Computed values

PdAgF₃ [P2₁/m], temperature: 300 K; r2SCAN; v_median of heat carriers along the axis of smallest κ: 1.0 km/s; median lifetime of phonons carrying heat along the worst-conducting direction: 3.3 ps
RbBi3S5 [Pnma], at 300 K; r2SCAN+rVV10; median group velocity of heat-carrying phonons along the direction of highest thermal conductivity: 1.2 km/s; median phonon scattering time for heat-carrying modes in the direction of best heat conduction: 6.0 ps
Bi₂Ge₂Te₅ [R3m], temperature: 300 K; r2SCAN+rVV10; v_median of heat carriers along the axis of smallest κ: 1.2 km/s; median lifetime of phonons carrying heat along the worst-conducting direction: 90 ps
2H-molybdenum sulfoselenide, temperature: 600 K; r2SCAN+rVV10; median group velocity of heat-carrying phonons along the direction of highest thermal conductivity: 2.7 km/s; median phonon scattering time for heat-carrying modes in the direction of best heat conduction: 16 ps
CdYCsSe₃ [Cmcm], temperature: 300 K; r2SCAN+rVV10; median group velocity of heat-carrying phonons along the direction of highest thermal conductivity: 1.3 km/s; median phonon scattering time for heat-carrying modes in the direction of best heat conduction: 7.9 ps
Ta₂Nd₂O₇Cl₂ [C2/m], temperature: 600 K; r2SCAN; median group velocity of heat-carrying phonons along the direction of highest thermal conductivity: 2.5 km/s; median phonon scattering time for heat-carrying modes in the direction of best heat conduction: 3.0 ps
nickel thiogallate (NiGa₂S₄) [P3̄m1], temperature: 600 K; r2SCAN+rVV10; v_median of heat carriers along the axis of smallest κ: 2.3 km/s; median lifetime of phonons carrying heat along the worst-conducting direction: 85 ps
SnP₂Se₆ [R3], temperature: 300 K; r2SCAN+rVV10; median group velocity of heat-carrying phonons along the direction of highest thermal conductivity: 1.6 km/s; median phonon scattering time for heat-carrying modes in the direction of best heat conduction: 20 ps
Li2Ti3O7 [P21/m], at 300 K; r2SCAN; v_median of heat carriers along the axis of smallest κ: 1.9 km/s; median lifetime of phonons carrying heat along the worst-conducting direction: 5.3 ps
MoW₃Te₆Se₂ [P6̄m2], temperature: 300 K; r2SCAN+rVV10; median group velocity of heat-carrying phonons along the direction of highest thermal conductivity: 1.9 km/s; median phonon scattering time for heat-carrying modes in the direction of best heat conduction: 47 ps
Ac2BiIrO8 [P-1], at 600 K; r2SCAN; v_median of heat carriers along the axis of smallest κ: 1.3 km/s; median lifetime of phonons carrying heat along the worst-conducting direction: 9.4 ps
Al₂Te₂Se [Imm2], temperature: 300 K; r2SCAN+rVV10; median group velocity of heat-carrying phonons along the direction of highest thermal conductivity: 1.5 km/s; median phonon scattering time for heat-carrying modes in the direction of best heat conduction: 26 ps
palladium diselenide (PdSe₂) [P2₁/c], temperature: 600 K; r2SCAN+rVV10; median group velocity of heat-carrying phonons along the direction of highest thermal conductivity: 2.3 km/s; median phonon scattering time for heat-carrying modes in the direction of best heat conduction: 9.1 ps
ThAgTlSe₃ [Cmcm], temperature: 300 K; r2SCAN+rVV10; v_median of heat carriers along the axis of smallest κ: 0.93 km/s; median lifetime of phonons carrying heat along the worst-conducting direction: 13 ps
sudovikovite (platinum(IV) selenide), temperature: 300 K; r2SCAN+rVV10; v_median of heat carriers along the axis of smallest κ: 0.68 km/s; median lifetime of phonons carrying heat along the worst-conducting direction: 41 ps
demicheleite-(I) (BiSI) [Pnma], at 300 K; r2SCAN+rVV10; median group velocity of heat-carrying phonons along the direction of highest thermal conductivity: 1.1 km/s; median phonon scattering time for heat-carrying modes in the direction of best heat conduction: 8.3 ps
SrVHTeO6 [P21/c], at 300 K; r2SCAN; v_median of heat carriers along the axis of smallest κ: 1.7 km/s; median lifetime of phonons carrying heat along the worst-conducting direction: 9.3 ps
zirconium nitride bromide (ZrNBr) [Pmmn], temperature: 600 K; r2SCAN+rVV10; median group velocity of heat-carrying phonons along the direction of highest thermal conductivity: 2.7 km/s; median phonon scattering time for heat-carrying modes in the direction of best heat conduction: 2.5 ps
Au₂SrSe₂ [I4₁/amd], temperature: 300 K; r2SCAN+rVV10; v_median of heat carriers along the axis of smallest κ: 0.67 km/s; median lifetime of phonons carrying heat along the worst-conducting direction: 4.8 ps
GeAsP [C2], temperature: 600 K; r2SCAN+rVV10; median group velocity of heat-carrying phonons along the direction of highest thermal conductivity: 2.5 km/s; median phonon scattering time for heat-carrying modes in the direction of best heat conduction: 38 ps
SrBOF3 [P21/c], at 300 K; r2SCAN; v_median of heat carriers along the axis of smallest κ: 1.7 km/s; median lifetime of phonons carrying heat along the worst-conducting direction: 2.6 ps
Yb(OH)2Cl [P21/m], at 300 K; r2SCAN+rVV10; v_median of heat carriers along the axis of smallest κ: 1.7 km/s; median lifetime of phonons carrying heat along the worst-conducting direction: 20 ps
Y₂TeO₆ [P2₁/c], temperature: 300 K; r2SCAN; median group velocity of heat-carrying phonons along the direction of highest thermal conductivity: 2.6 km/s; median phonon scattering time for heat-carrying modes in the direction of best heat conduction: 9.8 ps
Hf₂N₂Se [P6₃/mmc], temperature: 300 K; r2SCAN; v_median of heat carriers along the axis of smallest κ: 1.8 km/s; median lifetime of phonons carrying heat along the worst-conducting direction: 20 ps
Cr₂Te₂BrCl [Pmm2], temperature: 600 K; r2SCAN+rVV10; median group velocity of heat-carrying phonons along the direction of highest thermal conductivity: 1.8 km/s; median phonon scattering time for heat-carrying modes in the direction of best heat conduction: 8.0 ps
MnK₂Se₂ [Ibam], temperature: 300 K; r2SCAN+rVV10; median group velocity of heat-carrying phonons along the direction of highest thermal conductivity: 1.5 km/s; median phonon scattering time for heat-carrying modes in the direction of best heat conduction: 6.4 ps
AlBa₂GeP [P2₁/m], temperature: 300 K; r2SCAN+rVV10; v_median of heat carriers along the axis of smallest κ: 1.2 km/s; median lifetime of phonons carrying heat along the worst-conducting direction: 20 ps
SrB₂C₂ [I4/mcm], temperature: 600 K; r2SCAN; v_median of heat carriers along the axis of smallest κ: 3.7 km/s; median lifetime of phonons carrying heat along the worst-conducting direction: 14 ps
Mg₂CuO₃ [C2/m], temperature: 600 K; r2SCAN; v_median of heat carriers along the axis of smallest κ: 2.8 km/s; median lifetime of phonons carrying heat along the worst-conducting direction: 4.5 ps
MoWTe₂Se₂ [P6̄m2], temperature: 600 K; r2SCAN+rVV10; v_median of heat carriers along the axis of smallest κ: 1.4 km/s; median lifetime of phonons carrying heat along the worst-conducting direction: 51 ps
C49 zirconium disilicide, temperature: 600 K; r2SCAN; median group velocity of heat-carrying phonons along the direction of highest thermal conductivity: 2.8 km/s; median phonon scattering time for heat-carrying modes in the direction of best heat conduction: 4.4 ps
ZnCuY₂As₂O₂ [P4̄m2], temperature: 600 K; r2SCAN; v_median of heat carriers along the axis of smallest κ: 1.7 km/s; median lifetime of phonons carrying heat along the worst-conducting direction: 14 ps